Compound	Space group	Method	Remark	Compression modulus [GPa]
GaOsCl6	R-3m	PET-OMat-S (machine-learned potential)	not the ground state	5
Au3AgNi2	P4/mmm	PBEsol	-	175
KNa7Se4	P-43m	PBEsol	-	24
Hg5S2SeTe2	R3m	PET-OMat-S (machine-learned potential)	-	39
ZnLi4As2	R-3m	PBEsol	-	31
Sc3Sb2Se	Immm	HSE06	-	76
WNbHfC2	R3m	PBEsol	-	256
Hf2SnS2Se4	C2	PET-OMat-S+D3(BJ) (machine-learned potential)	-	35
Sr2AuO2Cl	R-3m	PET-OMAD-S (machine-learned potential)	-	53
RhSrSi	P4/nmm	HSE06	-	40
Al4TaTi3	C2	PBEsol	-	129
NiAgYB2C	I-4m2	PBEsol	-	171
SnCu2Ag	Ama2	PET-MAD-S 1.6 (machine-learned potential)	-	101
Co2RuV	P4/mmm	r²SCAN	-	282
TlKGe2Br6	R3	PBEsol	-	9
AuPd2V	P4/mmm	PBEsol	-	200